First-principles data

Q: What does r2SCAN meta-GGA give for an O atom (bonded to 3 In; 2.90 Å from the defect) at interstitial H (charge -1; as H on metal; nearest metals In at 1.9 Å, In at 2.0 Å, In at 2.8 Å, In at 3.0 Å and In at 3.3 Å) in amorphous In2O3 (remark: not checked against measurements; a learned potential made the glass; usually not the lowest form at this charge; without the cell's charged background, about 0.2 eV higher per unit of positive charge; with the core hole its sign may differ)?
A: The initial-state O 1s binding-energy shift (relative to its element's mean in the defect-free film) is -0.06 eV and the initial-state O 1s binding-energy shift (relative to the same atom without the defect) is -0.18 eV.

Task: estimate the r2SCAN meta-GGA result for an O atom (bonded to 1 In and 3 Zn; 2.63 Å from the defect) at an O vacancy holding one H (charge -1; as H on metal; the missing O was bonded to 1 In and 3 Zn; nearest metals Zn at 1.9 Å, Zn at 2.1 Å, In at 2.3 Å, Zn at 2.4 Å and Zn at 2.8 Å) in amorphous indium zinc oxide with an atomic In:Zn ratio of 1:2 (remark: not checked against measurements; a learned potential made the glass; it may ionize in a larger cell; metals trap two of the electrons, and in HSE06 such forms are almost never as stable as charge +1; without the cell's charged background, about 0.2 eV higher per unit of positive charge; with the core hole its sign may differ).
Answer: initial-state O 1s binding-energy shift (relative to its element's mean in the defect-free film) -0.22 eV and initial-state O 1s binding-energy shift (relative to the same atom without the defect) 0.15 eV

Task: estimate the r2SCAN meta-GGA result for an O atom (bonded to 3 In and 1 Zn; 3.74 Å from the defect) at an O vacancy (charge 0; the missing O was bonded to 3 In and 1 Ga; nearest metals In at 1.7 Å, In at 2.3 Å, Ga at 2.5 Å, Ga at 2.8 Å and In at 2.8 Å) in amorphous indium gallium zinc oxide with an atomic ratio of In:Ga:Zn = 2:3:1 (remark: not checked against measurements; a learned potential made the glass; with the core hole its sign may differ).
Answer: initial-state O 1s binding-energy shift (relative to its element's mean in the defect-free film) 0.57 eV and initial-state O 1s binding-energy shift (relative to the same atom without the defect) 0.24 eV

Q: What does r2SCAN meta-GGA give for an O atom (bonded to 5 Zn; to 4 Zn without the defect; 2.98 Å from the defect) at an O vacancy (charge +2; the missing O was bonded to 4 Zn; nearest metals Zn at 2.1 Å, Zn at 2.4 Å, Zn at 2.5 Å, Zn at 3.1 Å and Zn at 3.2 Å) in amorphous indium zinc oxide with an atomic In:Zn ratio of 1:5 (remark: not checked against measurements; a learned potential made the glass; includes a lasting rearrangement of the glass; without the cell's charged background, about 0.2 eV higher per unit of positive charge; with the core hole its sign may differ)?
A: The initial-state O 1s binding-energy shift (relative to its element's mean in the defect-free film) is 0.18 eV and the initial-state O 1s binding-energy shift (relative to the same atom without the defect) is 0.20 eV.

Task: estimate the r2SCAN meta-GGA result for an O atom (bonded to 2 Ga and 1 Zn; 3.94 Å from the defect) at interstitial H (charge -1; as H on metal; nearest metals Ga at 1.6 Å, Zn at 1.9 Å, Ga at 3.0 Å, Ga at 3.2 Å and Ga at 3.2 Å) in amorphous gallium zinc oxide with an atomic Ga:Zn ratio of 5:1 (remark: not checked against measurements; a learned potential made the glass; usually not the lowest form at this charge; without the cell's charged background, about 0.2 eV higher per unit of positive charge; with the core hole its sign may differ).
Answer: initial-state O 1s binding-energy shift (relative to its element's mean in the defect-free film) 0.16 eV and initial-state O 1s binding-energy shift (relative to the same atom without the defect) 0.03 eV

Q: What does r2SCAN meta-GGA give for an O atom (bonded to 5 Zn; 2.94 Å from the defect) at interstitial H (charge -1; as H on metal; nearest metals Zn at 1.6 Å, In at 1.9 Å, Zn at 2.7 Å, Zn at 3.0 Å and Zn at 3.1 Å) in amorphous indium zinc oxide with an atomic In:Zn ratio of 1:3 (remark: not checked against measurements; a learned potential made the glass; usually not the lowest form at this charge; without the cell's charged background, about 0.2 eV higher per unit of positive charge; with the core hole its sign may differ)?
A: The initial-state O 1s binding-energy shift (relative to its element's mean in the defect-free film) is -0.31 eV and the initial-state O 1s binding-energy shift (relative to the same atom without the defect) is -0.08 eV.

Q: What does r2SCAN meta-GGA give for an O atom (bonded to 1 In and 2 Ga; 3.56 Å from the defect) at an O vacancy holding one H (charge +1; as H on metal; the missing O was bonded to 1 In, 1 Ga and 1 Zn; nearest metals Zn at 2.0 Å, Ga at 2.0 Å, In at 2.9 Å, Ga at 3.1 Å and Ga at 3.2 Å) in amorphous indium gallium zinc oxide with an atomic ratio of In:Ga:Zn = 1:2:1 (remark: not checked against measurements; a learned potential made the glass; without the cell's charged background, about 0.2 eV higher per unit of positive charge; with the core hole its sign may differ)?
A: The initial-state O 1s binding-energy shift (relative to its element's mean in the defect-free film) is 0.10 eV and the initial-state O 1s binding-energy shift (relative to the same atom without the defect) is 0.09 eV.

Task: estimate the r2SCAN meta-GGA result for an O atom (bonded to 1 In and 2 Ga; 2.56 Å from the defect) at an O vacancy holding two H (charge 0; as two H on metals; the missing O was bonded to 4 In; nearest metals In at 2.2 Å, In at 2.2 Å, In at 2.3 Å, In at 2.4 Å and Ga at 3.7 Å) in amorphous indium gallium oxide with an atomic In:Ga ratio of 2:1 (remark: not checked against measurements; a learned potential made the glass; with the core hole its sign may differ).
Answer: initial-state O 1s binding-energy shift (relative to its element's mean in the defect-free film) 0.07 eV and initial-state O 1s binding-energy shift (relative to the same atom without the defect) -0.06 eV

Q: What does r2SCAN meta-GGA give for an O atom (bonded to 3 Ga; 3.39 Å from the defect) at an O vacancy (charge 0; the missing O was bonded to 3 Ga; nearest metals Ga at 1.6 Å, Ga at 1.8 Å, Ga at 2.1 Å, Ga at 3.1 Å and Ga at 3.3 Å) in amorphous Ga2O3 (remark: not checked against measurements; a learned potential made the glass; with the core hole its sign may differ)?
A: The initial-state O 1s binding-energy shift (relative to its element's mean in the defect-free film) is -0.06 eV and the initial-state O 1s binding-energy shift (relative to the same atom without the defect) is 0.10 eV.

Task: estimate the r2SCAN meta-GGA result for an O atom (bonded to 2 Ga and 1 Zn; to 2 Ga and 2 Zn without the defect; 2.99 Å from the defect) at an O vacancy (charge 0; the missing O was bonded to 2 Ga and 1 Zn; nearest metals Ga at 1.4 Å, Ga at 1.6 Å, Zn at 2.4 Å, Ga at 3.1 Å and Ga at 3.3 Å) in amorphous gallium zinc oxide with an atomic Ga:Zn ratio of 2:1 (remark: not checked against measurements; a learned potential made the glass; with the core hole its sign may differ).
Answer: initial-state O 1s binding-energy shift (relative to its element's mean in the defect-free film) -0.63 eV and initial-state O 1s binding-energy shift (relative to the same atom without the defect) -0.21 eV

Task: estimate the r2SCAN meta-GGA result for an O atom (bonded to 3 In; 3.34 Å from the defect) at an O vacancy holding one H (charge +1; as H on metal; the missing O was bonded to 2 In and 2 Zn; nearest metals Zn at 1.7 Å, Zn at 1.8 Å, In at 2.5 Å, In at 2.7 Å and Zn at 3.6 Å) in amorphous In-Ga-Zn oxide (In:Ga:Zn = 3:1:1) (remark: not checked against measurements; a learned potential made the glass; without the cell's charged background, about 0.2 eV higher per unit of positive charge; with the core hole its sign may differ).
Answer: initial-state O 1s binding-energy shift (relative to its element's mean in the defect-free film) 0.04 eV and initial-state O 1s binding-energy shift (relative to the same atom without the defect) -0.01 eV

Q: What does r2SCAN meta-GGA give for an O atom (bonded to 2 In and 1 Ga; 3.55 Å from the defect) at an O vacancy holding one H (charge +1; as H on metal; the missing O was bonded to 1 In and 2 Ga; nearest metals Ga at 1.9 Å, In at 2.2 Å, Ga at 2.4 Å, Ga at 2.9 Å and Ga at 3.5 Å) in amorphous In-Ga oxide (In:Ga = 1:1) (remark: not checked against measurements; a learned potential made the glass; without the cell's charged background, about 0.2 eV higher per unit of positive charge; with the core hole its sign may differ)?
A: The initial-state O 1s binding-energy shift (relative to its element's mean in the defect-free film) is 0.19 eV and the initial-state O 1s binding-energy shift (relative to the same atom without the defect) is 0.28 eV.

Q: What does r2SCAN meta-GGA give for an O atom (bonded to 3 Ga; 2.73 Å from the defect) at an O vacancy with one H 3.1 Å away (charge -1; as H on metal; the missing O was bonded to 3 Ga; the metals nearest to the vacant site are Ga at 1.6 Å, Ga at 2.3 Å, Ga at 2.6 Å, Ga at 3.0 Å and Zn at 3.2 Å) in amorphous indium gallium zinc oxide with an atomic ratio of In:Ga:Zn = 1:4:1 (remark: not checked against measurements; a learned potential made the glass; it may ionize in a larger cell; metals trap two of the electrons, and in HSE06 such forms are almost never as stable as charge +1; includes a lasting rearrangement of the glass; without the cell's charged background, about 0.2 eV higher per unit of positive charge; with the core hole its sign may differ)?
A: The initial-state O 1s binding-energy shift (relative to its element's mean in the defect-free film) is -0.15 eV and the initial-state O 1s binding-energy shift (relative to the same atom without the defect) is -0.23 eV.

Q: What does r2SCAN meta-GGA give for an O atom (neighbours Zn at 1.90 Å (which has 4 O), Zn at 1.95 Å (4 O), Zn at 1.99 Å (4 O), In at 2.25 Å (5 O); 2.86 Å from the defect) at interstitial H (charge -1; as H on metal; nearest metals In at 1.8 Å, In at 2.7 Å, Zn at 2.9 Å, In at 2.9 Å and Zn at 3.5 Å) in amorphous indium zinc oxide with an atomic In:Zn ratio of 1:1 (remark: not checked against measurements; a learned potential made the glass; the structure isn't a minimum in HSE06; usually not the lowest form at this charge; without the cell's charged background, about 0.2 eV higher per unit of positive charge; with the core hole its sign may differ)?
A: The initial-state O 1s binding-energy shift (relative to its element's mean in the defect-free film) is -0.19 eV and the initial-state O 1s binding-energy shift (relative to the same atom without the defect) is -0.59 eV.

Q: What does r2SCAN meta-GGA give for an O atom (bonded to 4 In; 3.34 Å from the defect) at interstitial H (charge -1; as H on metal; nearest metals In at 1.8 Å, In at 2.2 Å, In at 2.8 Å, In at 3.0 Å and In at 3.3 Å) in amorphous indium zinc oxide with an atomic In:Zn ratio of 5:1 (remark: not checked against measurements; a learned potential made the glass; the structure isn't a minimum in HSE06; usually not the lowest form at this charge; without the cell's charged background, about 0.2 eV higher per unit of positive charge; with the core hole its sign may differ)?
A: The initial-state O 1s binding-energy shift (relative to its element's mean in the defect-free film) is 0.08 eV and the initial-state O 1s binding-energy shift (relative to the same atom without the defect) is 0.02 eV.

Q: What does r2SCAN meta-GGA give for an O atom (bonded to 2 Ga and 1 Zn; 2.81 Å from the defect) at interstitial H (charge -1; as H on metal; nearest metals Zn at 1.6 Å, Zn at 1.8 Å, Ga at 3.1 Å, Ga at 3.2 Å and Zn at 3.3 Å) in amorphous Ga-Zn oxide (Ga:Zn = 1:1) (remark: not checked against measurements; a learned potential made the glass; usually not the lowest form at this charge; without the cell's charged background, about 0.2 eV higher per unit of positive charge; with the core hole its sign may differ)?
A: The initial-state O 1s binding-energy shift (relative to its element's mean in the defect-free film) is -0.17 eV and the initial-state O 1s binding-energy shift (relative to the same atom without the defect) is -0.24 eV.

Q: What does r2SCAN meta-GGA give for an O atom (bonded to 1 In and 2 Ga; to 2 In and 2 Ga without the defect; 2.96 Å from the defect) at an O vacancy holding one H (charge -1; as H on metal; the missing O was bonded to 3 Ga; nearest metals Ga at 1.6 Å, Ga at 2.1 Å, Ga at 2.9 Å, In at 3.1 Å and In at 3.4 Å) in amorphous indium gallium oxide with an atomic In:Ga ratio of 1:2 (remark: not checked against measurements; a learned potential made the glass; metals trap two of the electrons, and in HSE06 such forms are almost never as stable as charge +1; includes a lasting rearrangement of the glass; without the cell's charged background, about 0.2 eV higher per unit of positive charge; with the core hole its sign may differ)?
A: The initial-state O 1s binding-energy shift (relative to its element's mean in the defect-free film) is 0.29 eV and the initial-state O 1s binding-energy shift (relative to the same atom without the defect) is -0.61 eV.

Task: estimate the r2SCAN meta-GGA result for an O atom (bonded to 2 In and 2 Zn; 3.97 Å from the defect) at an O vacancy with one H 3.8 Å away (charge -1; as H on metal; the missing O was bonded to 3 In and 1 Zn; the metals nearest to the vacant site are Zn at 1.8 Å, In at 1.8 Å, In at 2.2 Å, Zn at 2.9 Å and In at 3.2 Å) in amorphous indium zinc oxide with an atomic In:Zn ratio of 2:1 (remark: not checked against measurements; a learned potential made the glass; it may ionize in a larger cell; metals trap two of the electrons, and in HSE06 such forms are almost never as stable as charge +1; without the cell's charged background, about 0.2 eV higher per unit of positive charge; with the core hole its sign may differ).
Answer: initial-state O 1s binding-energy shift (relative to its element's mean in the defect-free film) -0.08 eV and initial-state O 1s binding-energy shift (relative to the same atom without the defect) -0.14 eV

Q: What does r2SCAN meta-GGA give for an O atom (bonded to 1 Ga and 3 Zn; 3.14 Å from the defect) at an O vacancy holding one H (charge +1; as H on metal; the missing O was bonded to 1 Ga and 3 Zn; nearest metals Zn at 2.0 Å, Zn at 2.2 Å, Ga at 2.3 Å, Zn at 2.7 Å and Zn at 3.3 Å) in amorphous In-Ga-Zn oxide (In:Ga:Zn = 2:1:2) (remark: not checked against measurements; a learned potential made the glass; without the cell's charged background, about 0.2 eV higher per unit of positive charge; with the core hole its sign may differ)?
A: The initial-state O 1s binding-energy shift (relative to its element's mean in the defect-free film) is -0.05 eV and the initial-state O 1s binding-energy shift (relative to the same atom without the defect) is 0.30 eV.

Task: estimate the r2SCAN meta-GGA result for an O atom (neighbours In at 2.03 Å (which has 4 O), Zn at 2.05 Å (5 O), In at 2.09 Å (4 O); 2.8 Å from the defect) at an O vacancy holding one H (charge +1; as H on metal; the missing O was bonded to 4 In; nearest metals In at 2.1 Å, In at 2.3 Å, In at 2.5 Å, In at 2.6 Å and Ga at 3.3 Å) in amorphous indium gallium zinc oxide with an atomic ratio of In:Ga:Zn = 4:1:1 (remark: not checked against measurements; a learned potential made the glass; without the cell's charged background, about 0.2 eV higher per unit of positive charge; with the core hole its sign may differ).
Answer: initial-state O 1s binding-energy shift (relative to its element's mean in the defect-free film) 0.31 eV and initial-state O 1s binding-energy shift (relative to the same atom without the defect) 0.67 eV

Task: estimate the r2SCAN meta-GGA result for an O atom (bonded to 2 Ga and 1 Zn; 2.85 Å from the defect) at interstitial H (charge +1; as a hydroxyl; nearest metals Zn at 2.4 Å, Ga at 2.7 Å, Zn at 2.8 Å, Ga at 2.8 Å and Zn at 2.9 Å) in low-density amorphous InGaZnO4 (5.53 g/cm³) (remark: not checked against measurements; a learned potential made the glass; without the cell's charged background, about 0.2 eV higher per unit of positive charge; with the core hole its sign may differ).
Answer: initial-state O 1s binding-energy shift (relative to its element's mean in the defect-free film) 0.39 eV and initial-state O 1s binding-energy shift (relative to the same atom without the defect) 0.08 eV

Task: estimate the r2SCAN meta-GGA result for an O atom (bonded to 1 Ga and 2 Zn; 2.95 Å from the defect) at an O vacancy holding one H (charge +1; as H on metal; the missing O was bonded to 1 Ga and 3 Zn; nearest metals Ga at 1.8 Å, Zn at 2.1 Å, Zn at 2.6 Å, Zn at 2.8 Å and Ga at 3.2 Å) in amorphous gallium zinc oxide with an atomic Ga:Zn ratio of 1:5 (remark: not checked against measurements; a learned potential made the glass; without the cell's charged background, about 0.2 eV higher per unit of positive charge; with the core hole its sign may differ).
Answer: initial-state O 1s binding-energy shift (relative to its element's mean in the defect-free film) 0.05 eV and initial-state O 1s binding-energy shift (relative to the same atom without the defect) 0.33 eV

Q: What does r2SCAN meta-GGA give for an O atom (bonded to 3 In; 1.79 Å from the defect) at interstitial H (charge -1; as a hydroxyl; nearest metals In at 2.5 Å, In at 2.6 Å, In at 2.8 Å, In at 3.0 Å and In at 3.3 Å) in amorphous indium gallium oxide with an atomic In:Ga ratio of 3:1 (remark: not checked against measurements; a learned potential made the glass; it may ionize in a larger cell; metals trap two of the electrons, and in HSE06 such forms are almost never as stable as charge +1; without the cell's charged background, about 0.2 eV higher per unit of positive charge; with the core hole its sign may differ)?
A: The initial-state O 1s binding-energy shift (relative to its element's mean in the defect-free film) is -0.14 eV and the initial-state O 1s binding-energy shift (relative to the same atom without the defect) is 0.34 eV.

Q: What does r2SCAN meta-GGA give for an O atom (bonded to 1 In and 2 Ga; 2.96 Å from the defect) at interstitial H (charge -1; as H on metal; nearest metals In at 1.9 Å, Ga at 1.9 Å, Zn at 2.0 Å, Ga at 3.1 Å and Ga at 3.3 Å) in amorphous In-Ga-Zn oxide (In:Ga:Zn = 1:3:2) (remark: not checked against measurements; a learned potential made the glass; usually not the lowest form at this charge; without the cell's charged background, about 0.2 eV higher per unit of positive charge; with the core hole its sign may differ)?
A: The initial-state O 1s binding-energy shift (relative to its element's mean in the defect-free film) is -0.04 eV and the initial-state O 1s binding-energy shift (relative to the same atom without the defect) is -0.10 eV.